Compound & System & Functional & Result \\
\hline
4H-silicon carbide & (F$_{i}$–V$_{Si}$) defect complex, 4H polytype, charge -1, spin 1, on the hexagonal site of Si, about Cs symmetry, nucleus: C with 4 Si at 1.87 to 1.90 Å, 2.89 Å from the atom with the most spin, mean of 2 alike & PBEsol on HSE06 geometries & isotropic ¹³C hyperfine coupling a 7.50 MHz; axial ¹³C hyperfine coupling b (A∥ = a + 2b) 1.52 MHz; net spin on the atom (in its Voronoi cell) 0.029 electrons \\
cubic diamond (carbon) & point defect Cl$_{C}$, charge -1, spin 1, about C2v symmetry, nucleus: C with 4 C at 1.53 to 1.54 Å, 3.72 Å from the atom with the most spin, mean of 4 alike & HSE06 & isotropic ¹³C hyperfine coupling a 7.69 MHz; axial ¹³C hyperfine coupling b (A∥ = a + 2b) 0.59 MHz; net spin on the atom (in its Voronoi cell) 0.010 electrons; net s spin on the atom (in its PAW sphere) 0.002 electrons; net p spin on the atom (in its PAW sphere) 0.005 electrons \\